Calculated properties

Compound & System & Method & Remark & Result \\
\hline
w-aluminum nitride & boron on the aluminum site paired with lithium on the aluminum site, charge 0, spin 1, about C1 symmetry, nucleus: N with 3 Al at 1.89 to 1.90 Å and 1 Li at 2.27 Å, 3.46 Å from the atom with the most spin & PBEsol on HSE06 geometries & - & ¹⁴N isotropic hyperfine coupling constant 6.34 MHz; dipolar hyperfine coupling T of ¹⁴N (A∥ = A$_{iso}$ + 2T) 11.9 MHz; quadrupolar coupling constant C$_{Q}$ for nitrogen-14 3.58 MHz; net spin within the atom's Voronoi cell 0.525 electrons \\
the gas-phase abstraction Rh(Me-amd)(CO)2 + F → Rh(CH3NC(CH3)NCH2)(CO)2 + HF & Me-amd: N,N'-dimethylacetamidinate & transition-state theory with Eckart tunneling on ωB97M-V//ωB97X-D3(BJ) & not checked against measurements; in ωB97M-V at 300 °C it's limited by collisions, so only an upper bound; a lower saddle may exist; overstated, as the saddle lies below the reactants & log10 rate constant (cm3 molecule-1 s-1, 100 °C, high-P limit) -9.3; log10 rate constant (cm3 molecule-1 s-1, 200 °C, high-P limit) -9.2; log10 rate constant (cm3 molecule-1 s-1, 300 °C, high-P limit) -9.2; log10 rate constant (cm3 molecule-1 s-1, 400 °C, high-P limit) -9.2 \\